amorphous multicomponent oxide with In, Ga and Zn cations in a mole ratio of 3:1:2, In atom (bonded to 6 O; 3.20 Å from the defect) at interstitial H (charge +1; as a hydroxyl; nearest metals Zn at 2.4 Å, Zn at 2.5 Å, Zn at 2.7 Å, Zn at 2.8 Å and Ga at 3.1 Å) by r²SCAN (remark: such values missed their lab check, which had only other elements; a learned potential made the glass) -> quadrupole coupling constant C_Q of ¹¹⁵In -68 MHz, asymmetry parameter of the nuclear quadrupole interaction 0.57
first-order saddle point along the gas-phase silylation pathway from MoO2Br2 + Si2Cl6 to MoO2(SiCl3)Br + SiBrCl3, on the singlet potential energy surface by ωB97X-D3(BJ) -> length of the Mo-Br bond being cleaved 2.64 Å, Mayer bond order (MBO) of the Mo–Br bond being broken 0.62, breaking Si-Si bond distance 2.64 Å, Mayer bond index of the cleaving Si–Si bond 0.54, forming Mo–Si bond length 2.84 Å, forming-bond Mo-Si Mayer BO 0.35
MoI4 adsorbed on (112)-oriented, Si-terminated tetragonal MoSi2 after prior adsorption of 8.1 Cl atoms/nm², supercell area of 1.24 nm² by rev-vdW-DF2 (remark: this method missed its lab check on clean surfaces; the surface itself rearranges; it may split as it lands; an adsorbed state may be short-lived; the layer has a lower arrangement that the search missed; may include a further rebuilding of the surface; it binds differently on the clean surface) -> adsorption energy difference from the bare surface (positive if weaker) 2.85 eV
glassy InGaZnO4, interstitial H (charge +1) by r²SCAN (remark: not checked against measurements; a learned potential made the glass; without the cell's charged background, about 0.2 eV higher per unit of positive charge; with the core hole its sign may differ; some sites aren't minima in HSE06; some sites include a lasting rearrangement of the glass) -> initial-state O 1s ⟨E_B(with defect) − E_B(without defect)⟩ over the same non-OH O atoms within 4 Å of the defect (average of 66 sites) 0.08 eV, lowest of 66 per-site averages of the initial-state O 1s XPS binding energy shift for non-hydroxyl oxygen within 4 Å of the defect, with respect to the same atoms in its absence -0.31 eV, initial-state chemical shift of the O 1s binding energy (average for O up to 4 Å from the defect, OH groups excluded, relative to their own defect-free values, upper end of the range over 66 sites) 0.23 eV
hydrogenated amorphous silicon, with 10% H (modelled as H12Si108), reaction Si-H + NH3 → Si-NH2 + H2 of one molecule with one Si-H bond, at one 1.5 Å bond picked for a low transition state, with the attacked Si bonded to H at 1.50, Si at 2.32, Si at 2.36 and Si at 2.37 Å, and the leaving H to 1 Si by transition-state theory on r2SCAN+rVV10 (remark: not checked against measurements; a learned potential made the glass; the highest of 2 saddles; no tunnelling or back reaction) -> log10 of the pre-exponential factor in s⁻¹ at 25 °C, including the zero-point contribution 12.6, log10 rate coefficient (s⁻¹, molecule already at the bond, 400 °C) 6.1, log10 of the pre-exponential factor in s⁻¹ at 400 °C, including the zero-point contribution 12.2, log10 rate coefficient (s⁻¹, molecule already at the bond, 900 °C) 8.5, log10 of the pre-exponential factor in s⁻¹ at 900 °C, including the zero-point contribution 12.0
4H-silicon carbide (space group P63mc, no. 186), sulfur-carbon pair (S_{C}–C_{i}), at the h site of C, total magnetic moment 1 μ_B for q = +1 and 0 μ_B for q = 0, metastable configuration for q = +1 by r²SCAN (remark: it has rearranged away from the named sites; such energies were too low in their lab check) -> photon energy of vertical emission on electron capture at charge +1, if radiative 1.84 eV, vertical valence-band-to-defect transition energy, initial charge +1 0.77 eV
tungsten-doped TiO2 (anatase) with titanium vacancies (Ti sites per 16 f.u.: 2 substituted, 1 empty), space group C2, fully optimized lattice, most stable atomic arrangement found, axes referred to ideal anatase with a ≤ b by LDA (remark: the same calculation in PBEsol on the r2SCAN+rVV10 structure missed its lab check) -> optical relative permittivity parallel to a 6.59, relative permittivity at optical frequencies for E ∥ b 6.59, ε_∞ (E ∥ c) 5.95
wurtzite aluminum nitride (space group P63mc, no. 186), oxygen-sulfur pair (O_{N}–S_{N}), charge +1, spin 1/2, about C1 symmetry, nucleus: S with 4 Al at 2.21 to 2.28 Å, part of the defect, 2.28 Å from the atom with the most spin by PBEsol on HSE06 geometries (remark: this charge is never the stable one; the isotropic part lacks core polarization) -> A_iso(³³S) 0.04 MHz, b(³³S) [A∥ = a + 2b] 0.05 MHz
MFM capacitor at V = 0 (film: Pca21 ZrO2 (001), both electrodes: TiN (111) with Ti termination), 8 cation planes thick, rock-salt TiN strained to fit the film, abrupt single-domain model, polarization counted from cubic fluorite, with 1/2 O removed and 1/2 F added for each outermost cation at its top interface, polarized toward the top interface by TASK on r2SCAN+rVV10 geometries (remark: the same calculation in HSE06 missed its lab check) -> electron injection barrier at the electrode from which the polarization points away 1.05 eV, electron injection barrier at the electrode to which the polarization points 0.81 eV, p-type SBH (polarization away from the interface) 4.10 eV, hole Schottky barrier height with polarization pointing toward the interface 4.34 eV
the gas-phase ligand exchange IrCl(CO)3 + SiH3N(CH3)2 → Ir(N(CH3)2)(CO)3 + SiH3Cl by ωB97X-D3(BJ) -> distance between the newly bonded Ir and N atoms in the first product 1.98 Å, Mayer bond index for the Ir-N bond formed in the first product 0.78, q_Ir (Hirshfeld, product 1) 0.05 e, Si–Cl internuclear separation for the new bond in the second-listed product 2.05 Å, MBO of the newly formed Si–Cl bond in product 2 1.13, q(Si) (Hirshfeld, second product) 0.34 e
zincblende gallium arsenide (space group F-43m, no. 216), gallium-vacancy pair (Ga_{As}–V_{As}), charge 0, spin 1/2, about C1 symmetry, nucleus: Ga with 3 As at 2.50 to 2.63 Å and 1 Ga at 2.80 Å, 5.2 Å from the atom with the most spin by DD-PBE0 on HSE06 geometries -> net unpaired spin inside the atomic Voronoi polyhedron -0.003 electrons
C on Si's site near the interface of nitrided SiO2 on the polar faces of 4H-SiC, 6.4 Å into the 4H-SiC from interface 2, the C face, (000-1), of 4H-SiC against nitrided SiO2, at a site bonded to 4 C, Fermi level at the VBM of 4H-SiC, against graphite and Si by HISS (remark: one site in one model; not checked against measurements) -> E_form(q = 0) 4.19 eV